{"compound": "a-InGaZnO (In:Ga:Zn = 4:1:1)", "system": "In atom (with a share of the trapped electrons; neighbours O at 2.23, 2.31, 2.33, 2.33 and 2.41 Å; nearest metal In at 2.94 Å; 1.62 Å from the defect) at an O vacancy (charge 0; the missing O was bonded to 2 In and 1 Ga; nearest metals In at 1.6 Å, In at 1.8 Å, Ga at 2.8 Å, In at 3.2 Å and In at 3.9 Å)", "method": "r2SCAN ΔSCF", "remark": "not checked against measurements; a learned potential made the glass; includes a lasting rearrangement of the glass", "In 3d binding energy relative to the average for indium in the defect-free film [eV]": 0.00}
{"compound": "magnesium oxide (MgO)", "system": "O vacancy complexed with a Mg vacancy, charge -1, spin 1/2, about C4v symmetry, nucleus: O with 6 Mg at 2.09 to 2.11 Å, 4.67 Å from the atom with the most spin, mean of 4 alike", "method": "PBEsol on HSE06 geometries", "¹⁷O hyperfine coupling (A_xx + A_yy + A_zz)/3 [MHz]": -2.50, "electron–nuclear dipolar coupling constant T for ¹⁷O (A∥ = A_iso + 2T) [MHz]": -0.17, "nuclear quadrupole coupling constant of ¹⁷O [MHz]": -0.04, "net spin within the atom's Voronoi cell [electrons]": 0.001}
{"compound": "a single Ru adatom on Co(0001) with Ir in a quarter of its top layer", "method": "RPBE", "remark": "the added element's arrangement is assumed", "adatom–Co bond length (shortest) at the most stable site [angstrom]": 2.37, "Δz from the clean surface's topmost atom, at the most stable binding site [angstrom]": 1.74, "QTAIM (Bader) charge at the minimum-energy site [e]": 0.01, "adatom spin moment magnitude (Hirshfeld) at the preferred adsorption site [μB]": 2.14}
{"compound": "InGaZnO4 (amorphous, quench rate = 270 K/ps)", "system": "Ga atom (bonded to 4 O; to 5 O without the defect; 2.23 Å from the defect) at an O vacancy holding two H (charge 0; as two H on metals; the missing O was bonded to 2 Ga and 1 Zn; nearest metals Zn at 1.8 Å, Ga at 2.0 Å, Ga at 2.2 Å, In at 3.6 Å and Zn at 3.7 Å)", "method": "r2SCAN", "remark": "such values missed their lab check; a learned potential made the glass; includes a lasting rearrangement of the glass", "C_Q(⁷¹Ga) [MHz]": 29.1, "EFG tensor asymmetry": 0.74}
{"compound": "a-InGaZnO (In:Ga:Zn = 2:1:3)", "system": "O atom (bonded to 2 In and 1 Ga; 2.49 Å from the defect) at an O vacancy (charge +2; the missing O was bonded to 1 In, 1 Ga and 2 Zn; nearest metals Zn at 1.8 Å, In at 2.1 Å, Zn at 2.5 Å, Ga at 2.7 Å and Zn at 3.1 Å)", "method": "LAK on r2SCAN geometries", "remark": "such values missed their lab check; a learned potential made the glass; includes a lasting rearrangement of the glass", "C_Q(¹⁷O) [MHz]": 5.83}
{"compound": "ruthenium (Ru)", "space_group": "P63/mmc, #194", "system": "Ti substituting for Ru at an ⟨a⟩-type edge dislocation on the prismatic plane, b = 1/3⟨11-20⟩, line direction [0001], slip plane (1-100), one defect per 8.5 Å of dislocation line", "method": "PBEsol", "distance between Ti and its closest neighboring atom at the core [angstrom]": 2.62, "Löwdin Q(Ti), core site [e]": 0.41, "distance r from the core center, most stable site [angstrom]": 1.6, "ΔV/V (Voronoi) of its most favorable site in the clean core [%]": 21.2}
{"compound": "Y in place of Zr paired with a vacancy of O at the 180° domain wall on (100) in polar orthorhombic (Pca21) ZrO2", "system": "with the tetragonal pattern reversed and the polar layers in register, charge +1, defect at (0, 0, 0) and (0.25, -0.25, 0.25) of the non-polar parent's cell, 3-fold O site, one defect per 51 Å² of wall", "method": "r2SCAN+rVV10", "remark": "not checked against measurements; the defect changes its form as the wall passes; uncorrected for its images' field, which can attract the wall", "abs(E_domain 1 − E_domain 2) of the defect [eV]": 0.005}
{"compound": "Ga1 Sn1 Sr1", "space_group": "P63/mmc, #194", "system": "cell and coordinates from the r²SCAN meta-GGA", "method": "PBEsol", "ρλ along the a axis at constant λ [×10⁻¹⁶ Ω m²]": 73.7, "ρλ along the c axis at constant λ [×10⁻¹⁶ Ω m²]": 39.6, "resistivity-mean free path product ρλ in the constant-λ approximation (from the orientationally averaged conductivity) [×10⁻¹⁶ Ω m²]": 57.3}
{"compound": "pristine (100) surface of TiN", "system": "reaction RuO4 → RuO3* + O* at a full inhibitor layer of ethanol (bound by EtOH → C2H5O* + ½ H2; 6.7 per nm²), 1.78 nm² supercell", "method": "optB88-vdW//r2SCAN+rVV10", "remark": "not checked against measurements; a surface atom is drawn up, over an unknown barrier", "final-state energy with products adsorbed, relative to reactants at infinite separation [eV]": -3.08}
{"compound": "all-amorphous Al2O3-on-SiO2 stack", "system": "O atom (bonded to 3 Al at 1.76 to 1.92 Å; 2.5 Å from the defect's centre; 3.7 Å into the amorphous Al2O3 from the interface) at interstitial H (charge -1; 5.4 Å into the amorphous Al2O3 from the interface) in a stack", "method": "HSE06", "remark": "one small model of the interface; includes a wider rearrangement of the stack; atoms move off their sites", "ground-state IAO charge of O [e]": -0.89}
{"compound": "unpassivated NiO(100) surface", "system": "etch step CHF3(g) → CHF2 (near the surface, with no covalent bond to it) + F (on 1 Ni) (CHF3 breaking its C-F bond), 1.38 nm² surface cell", "method": "rev-vdW-DF2//r2SCAN+rVV10", "remark": "not checked against measurements; its electronic state is in doubt; no Hubbard U", "reaction energy with the separated reactants as the zero of energy [eV]": 1.44}
{"compound": "gaseous SiFI3", "system": "10 Pa diluted in 100 Pa N2", "method": "unimolecular rate theory on ωB97M(2)//PBE0-D3(BJ)", "remark": "the same calculation in ωB97M-V missed its lab check on main-group rates", "common logarithm of the upper bound to the total one-step unimolecular thermal decomposition rate in s⁻¹ at 100 °C": -24.5, "common logarithm of the upper bound to the total one-step unimolecular thermal decomposition rate in s⁻¹ at 200 °C": -16.4, "common logarithm of the upper bound to the total one-step unimolecular thermal decomposition rate in s⁻¹ at 300 °C": -11.2, "common logarithm of the upper bound to the total one-step unimolecular thermal decomposition rate in s⁻¹ at 400 °C": -7.6, "conservative (lower-bound) decomposition temperature, total one-step unimolecular rate of 0.01 s⁻¹ [°C]": 675}